Simulation summary

With HSE06, we obtain for Hf on La's site next to a vacancy of La in hexagonal La2O3 [P-3m1] (in its lowest form at each charge) (remark: the supercell may bias an open shell's anisotropy; not checked against measurements) a lowest principal value of the elastic dipole (positive if it expands the crystal) (charge -3, Fermi level at the valence band top) of 2.1 eV, a middle principal value of the elastic dipole (positive if it expands the crystal) (charge -3, Fermi level at the valence band top) of 9.2 eV and a highest principal value of the elastic dipole (positive if it expands the crystal) (charge -3, Fermi level at the valence band top) of 10.0 eV.

Calculations on the S-vacancy pair (SGe–VGe) in diamond-cubic Ge [Fd-3m] (minimum-energy configuration at every charge state) with r2SCAN yield a lowest principal value of the elastic dipole (positive if it expands the crystal) (charge +1, Fermi level at the valence band top) of -16.3 eV, a middle principal value of the elastic dipole (positive if it expands the crystal) (charge +1, Fermi level at the valence band top) of -7.2 eV and a highest principal value of the elastic dipole (positive if it expands the crystal) (charge +1, Fermi level at the valence band top) of 4.1 eV.

With HSE06, we obtain for Ti on Hf's site next to interstitial H in HfO2 [Pca21] (in its lowest form at each charge) (remark: not checked against measurements) a lowest principal value of the elastic dipole (positive if it expands the crystal) (charge +1, Fermi level at the valence band top) of -10.5 eV, a middle principal value of the elastic dipole (positive if it expands the crystal) (charge +1, Fermi level at the valence band top) of -1.9 eV and a highest principal value of the elastic dipole (positive if it expands the crystal) (charge +1, Fermi level at the valence band top) of -1.2 eV.

With DD-r2SCAN, we obtain for Al on Sn's site next to Ga on Sn's site in rutile SnO2 [P42/mnm] (in its lowest form at each charge) (remark: the supercell may bias an open shell's anisotropy; not checked against measurements) a lowest principal value of the elastic dipole (positive if it expands the crystal) (charge -1, Fermi level at the valence band top) of -21.6 eV, a middle principal value of the elastic dipole (positive if it expands the crystal) (charge -1, Fermi level at the valence band top) of -18.5 eV and a highest principal value of the elastic dipole (positive if it expands the crystal) (charge -1, Fermi level at the valence band top) of -8.1 eV.

With PBEsol, we obtain for a Cr interstitial defect (Cr_{i}) in MgO [Fm-3m] (in the energetically most favorable arrangement on its migration route) (remark: the supercell may bias an open shell's anisotropy; not checked against measurements) a lowest principal value of the elastic dipole (positive if it expands the crystal) (charge +1, Fermi level at the valence band top) of 19.1 eV, a middle principal value of the elastic dipole (positive if it expands the crystal) (charge +1, Fermi level at the valence band top) of 31.4 eV and a highest principal value of the elastic dipole (positive if it expands the crystal) (charge +1, Fermi level at the valence band top) of 33.4 eV.

With r2SCAN, we obtain for Li on Ga's site next to Zn on Ga's site in beta-Ga2O3 [C2/m] (in its lowest form at each charge) (remark: the supercell may bias an open shell's anisotropy; not checked against measurements) a lowest principal value of the elastic dipole (positive if it expands the crystal) (charge 0) of -1.1 eV, a middle principal value of the elastic dipole (positive if it expands the crystal) (charge 0) of 6.1 eV and a highest principal value of the elastic dipole (positive if it expands the crystal) (charge 0) of 16.1 eV.

Calculations on the Cl-vacancy pair (ClO–VO) in cuprite Cu2O (minimum-energy configuration at every charge state) with r2SCAN (remark: not checked against measurements) yield a lowest principal value of the elastic dipole (positive if it expands the crystal) (charge -1, Fermi level at the valence band top) of -16.1 eV, a middle principal value of the elastic dipole (positive if it expands the crystal) (charge -1, Fermi level at the valence band top) of -11.4 eV and a highest principal value of the elastic dipole (positive if it expands the crystal) (charge -1, Fermi level at the valence band top) of -6.9 eV.

With DD-r2SCAN, we obtain for Zn incorporated on the Al sublattice (ZnAl) in rhombohedral LaAlO3 (minimum-energy configuration at every charge state) (remark: rough, as the host's stress is far from linear; the supercell may bias an open shell's anisotropy; not checked against measurements) a lowest principal value of the elastic dipole (positive if it expands the crystal) (charge 0) of 5.3 eV, a middle principal value of the elastic dipole (positive if it expands the crystal) (charge 0) of 13.4 eV and a highest principal value of the elastic dipole (positive if it expands the crystal) (charge 0) of 15.9 eV.

Calculations on the Mg-Sn pair (MgGa–SnGa) in zinc-blende GaAs [F-43m] (minimum-energy configuration at every charge state) with r2SCAN yield a lowest principal value of the elastic dipole (positive if it expands the crystal) (charge 0) of 8.0 eV, a middle principal value of the elastic dipole (positive if it expands the crystal) (charge 0) of 8.5 eV and a highest principal value of the elastic dipole (positive if it expands the crystal) (charge 0) of 8.6 eV.

Calculations on O on N's site next to Zr on Al's site in wurtzite AlN [P63mc] (in its lowest form at each charge) with r2SCAN (remark: not checked against measurements) yield a lowest principal value of the elastic dipole (positive if it expands the crystal) (charge +1, Fermi level at the valence band top) of 10.0 eV, a middle principal value of the elastic dipole (positive if it expands the crystal) (charge +1, Fermi level at the valence band top) of 10.5 eV and a highest principal value of the elastic dipole (positive if it expands the crystal) (charge +1, Fermi level at the valence band top) of 12.3 eV.

With HSE06, we obtain for a He interstitial defect (He_{i}) in sinoite (Si2N2O) (in the energetically most favorable arrangement on its migration route) (remark: not checked against measurements) a lowest principal value of the elastic dipole (positive if it expands the crystal) (charge 0) of 2.2 eV, a middle principal value of the elastic dipole (positive if it expands the crystal) (charge 0) of 2.4 eV and a highest principal value of the elastic dipole (positive if it expands the crystal) (charge 0) of 3.7 eV.

With DD-r2SCAN, we obtain for N on C's site next to a vacancy of Si in 3C-SiC [F-43m] (in its lowest form at each charge) (remark: the spin is unsure; not checked against measurements) a lowest principal value of the elastic dipole (positive if it expands the crystal) (charge -1, Fermi level at the valence band top) of -4.0 eV, a middle principal value of the elastic dipole (positive if it expands the crystal) (charge -1, Fermi level at the valence band top) of -4.0 eV and a highest principal value of the elastic dipole (positive if it expands the crystal) (charge -1, Fermi level at the valence band top) of 6.8 eV.

Calculations on interstitial K in BN [F-43m] (in the lowest form on its migration path) with PBEsol (remark: a rival form or path lies close; not checked against measurements) yield a lowest principal value of the elastic dipole (positive if it expands the crystal) (charge +1, Fermi level at the valence band top) of 19.1 eV, a middle principal value of the elastic dipole (positive if it expands the crystal) (charge +1, Fermi level at the valence band top) of 19.1 eV and a highest principal value of the elastic dipole (positive if it expands the crystal) (charge +1, Fermi level at the valence band top) of 96.5 eV.

With DD-r2SCAN, we obtain for the Ca-Ta pair (CaZr–TaZr) in monoclinic ZrO2 (minimum-energy configuration at every charge state) (remark: not checked against measurements) a lowest principal value of the elastic dipole (positive if it expands the crystal) (charge -1, Fermi level at the valence band top) of 2.0 eV, a middle principal value of the elastic dipole (positive if it expands the crystal) (charge -1, Fermi level at the valence band top) of 3.1 eV and a highest principal value of the elastic dipole (positive if it expands the crystal) (charge -1, Fermi level at the valence band top) of 8.4 eV.

With r2SCAN, we obtain for an Ar interstitial defect (Ar_{i}) in cubic Sc2O3 (in the energetically most favorable arrangement on its migration route) (remark: not checked against measurements) a lowest principal value of the elastic dipole (positive if it expands the crystal) (charge 0) of 10.6 eV, a middle principal value of the elastic dipole (positive if it expands the crystal) (charge 0) of 28.9 eV and a highest principal value of the elastic dipole (positive if it expands the crystal) (charge 0) of 28.9 eV.

With DD-r2SCAN, we obtain for Ca on Al's site next to Mg on Al's site in α-Al2O3 [R-3c] (in its lowest form at each charge) (remark: the supercell may bias an open shell's anisotropy; not checked against measurements) a lowest principal value of the elastic dipole (positive if it expands the crystal) (charge -1, Fermi level at the valence band top) of 17.6 eV, a middle principal value of the elastic dipole (positive if it expands the crystal) (charge -1, Fermi level at the valence band top) of 30.1 eV and a highest principal value of the elastic dipole (positive if it expands the crystal) (charge -1, Fermi level at the valence band top) of 37.1 eV.

Calculations on the Au-F pair (Au_{Si}–F_{i}) in diamond cubic Si (minimum-energy configuration at every charge state) with HSE06 yield a lowest principal value of the elastic dipole (positive if it expands the crystal) (charge +1, Fermi level at the valence band top) of 1.2 eV, a middle principal value of the elastic dipole (positive if it expands the crystal) (charge +1, Fermi level at the valence band top) of 8.0 eV and a highest principal value of the elastic dipole (positive if it expands the crystal) (charge +1, Fermi level at the valence band top) of 18.8 eV.

With r2SCAN, we obtain for the Sc-vacancy pair (ScGa–VGa) in zinc-blende GaP [F-43m] (in the energetically most favorable arrangement on its migration route) (remark: a rival form or path lies close; not checked against measurements) a lowest principal value of the elastic dipole (positive if it expands the crystal) (charge -3, Fermi level at the valence band top) of -2.3 eV, a middle principal value of the elastic dipole (positive if it expands the crystal) (charge -3, Fermi level at the valence band top) of 0.3 eV and a highest principal value of the elastic dipole (positive if it expands the crystal) (charge -3, Fermi level at the valence band top) of 0.6 eV.

Calculations on Re on Zn's site in wurtzite ZnO [P63mc] (in its lowest form at each charge) with DD-r2SCAN (remark: not checked against measurements) yield a lowest principal value of the elastic dipole (positive if it expands the crystal) (charge +2, Fermi level at the valence band top) of 6.6 eV, a middle principal value of the elastic dipole (positive if it expands the crystal) (charge +2, Fermi level at the valence band top) of 10.7 eV and a highest principal value of the elastic dipole (positive if it expands the crystal) (charge +2, Fermi level at the valence band top) of 17.6 eV.

Calculations on the Mg-Sn pair (MgIn–SnIn) in cubic InP [F-43m] (minimum-energy configuration at every charge state) with DD-r2SCAN yield a lowest principal value of the elastic dipole (positive if it expands the crystal) (charge 0) of -1.2 eV, a middle principal value of the elastic dipole (positive if it expands the crystal) (charge 0) of -1.1 eV and a highest principal value of the elastic dipole (positive if it expands the crystal) (charge 0) of -0.9 eV.

With r2SCAN, we obtain for the Ca-Mn pair (CaGa–MnGa) in wurtzite GaN [P6_3mc] (minimum-energy configuration at every charge state) (remark: not checked against measurements) a lowest principal value of the elastic dipole (positive if it expands the crystal) (charge -1, Fermi level at the valence band top) of 11.2 eV, a middle principal value of the elastic dipole (positive if it expands the crystal) (charge -1, Fermi level at the valence band top) of 15.6 eV and a highest principal value of the elastic dipole (positive if it expands the crystal) (charge -1, Fermi level at the valence band top) of 16.9 eV.

With HSE06, we obtain for a vacancy of Se next to a vacancy of Zn in zinc-blende ZnSe [F-43m] (in its lowest form at each charge) (remark: not checked against measurements) a lowest principal value of the elastic dipole (positive if it expands the crystal) (charge 0) of -0.4 eV, a middle principal value of the elastic dipole (positive if it expands the crystal) (charge 0) of 2.0 eV and a highest principal value of the elastic dipole (positive if it expands the crystal) (charge 0) of 2.0 eV.

Calculations on Mg incorporated on the Ge sublattice (MgGe) in alpha-quartz GeO2 (minimum-energy configuration at every charge state) with r2SCAN (remark: the supercell may bias an open shell's anisotropy; not checked against measurements) yield a lowest principal value of the elastic dipole (positive if it expands the crystal) (charge -1, Fermi level at the valence band top) of -2.7 eV, a middle principal value of the elastic dipole (positive if it expands the crystal) (charge -1, Fermi level at the valence band top) of 0.7 eV and a highest principal value of the elastic dipole (positive if it expands the crystal) (charge -1, Fermi level at the valence band top) of 5.2 eV.

With HSE06, we obtain for the Si-vacancy pair (SiHf–VHf) in HfSiO4 [I4_1/amd] (minimum-energy configuration at every charge state) (remark: not checked against measurements) a lowest principal value of the elastic dipole (positive if it expands the crystal) (charge -2, Fermi level at the valence band top) of 4.6 eV, a middle principal value of the elastic dipole (positive if it expands the crystal) (charge -2, Fermi level at the valence band top) of 14.1 eV and a highest principal value of the elastic dipole (positive if it expands the crystal) (charge -2, Fermi level at the valence band top) of 27.5 eV.

Calculations on a Ta interstitial defect (Ta_{i}) in fluorite CaF2 (in the energetically most favorable arrangement on its migration route) with PBEsol (remark: the supercell may bias an open shell's anisotropy; not checked against measurements) yield a lowest principal value of the elastic dipole (positive if it expands the crystal) (charge +2, Fermi level at the valence band top) of 10.7 eV, a middle principal value of the elastic dipole (positive if it expands the crystal) (charge +2, Fermi level at the valence band top) of 10.7 eV and a highest principal value of the elastic dipole (positive if it expands the crystal) (charge +2, Fermi level at the valence band top) of 11.9 eV.

Calculations on the C-C pair (CO–CO) in HfZrO4 [Pc] (ordered alloy, lowest-energy configuration for each charge state) with r2SCAN (remark: not checked against measurements) yield a lowest principal value of the elastic dipole (positive if it expands the crystal) (charge +2, Fermi level at the valence band top) of 3.9 eV, a middle principal value of the elastic dipole (positive if it expands the crystal) (charge +2, Fermi level at the valence band top) of 6.3 eV and a highest principal value of the elastic dipole (positive if it expands the crystal) (charge +2, Fermi level at the valence band top) of 20.2 eV.

Calculations on Sc incorporated on the Ga sublattice (ScGa) in CuAu-I ordered InGaAs2 [P-4m2] (ordered alloy, lowest-energy configuration for each charge state) with r2SCAN (remark: not checked against measurements) yield a lowest principal value of the elastic dipole (positive if it expands the crystal) (charge 0) of 3.2 eV, a middle principal value of the elastic dipole (positive if it expands the crystal) (charge 0) of 5.2 eV and a highest principal value of the elastic dipole (positive if it expands the crystal) (charge 0) of 5.2 eV.

Calculations on the Be-S pair (BeC–SC) in C [Fd-3m] (minimum-energy configuration at every charge state) with r2SCAN yield a lowest principal value of the elastic dipole (positive if it expands the crystal) (charge 0) of 23.5 eV, a middle principal value of the elastic dipole (positive if it expands the crystal) (charge 0) of 32.2 eV and a highest principal value of the elastic dipole (positive if it expands the crystal) (charge 0) of 32.2 eV.

With DD-r2SCAN, we obtain for Sb on Y's site in cubic Y2O3 [Ia-3] (in its lowest form at each charge) (remark: not checked against measurements) a lowest principal value of the elastic dipole (positive if it expands the crystal) (charge -2, Fermi level at the valence band top) of 10.8 eV, a middle principal value of the elastic dipole (positive if it expands the crystal) (charge -2, Fermi level at the valence band top) of 15.2 eV and a highest principal value of the elastic dipole (positive if it expands the crystal) (charge -2, Fermi level at the valence band top) of 15.7 eV.

Calculations on the Mg-Ti pair (MgSi–TiSi) in β-Si3N4 (minimum-energy configuration at every charge state) with DD-r2SCAN (remark: not checked against measurements) yield a lowest principal value of the elastic dipole (positive if it expands the crystal) (charge -2, Fermi level at the valence band top) of 21.7 eV, a middle principal value of the elastic dipole (positive if it expands the crystal) (charge -2, Fermi level at the valence band top) of 25.7 eV and a highest principal value of the elastic dipole (positive if it expands the crystal) (charge -2, Fermi level at the valence band top) of 37.6 eV.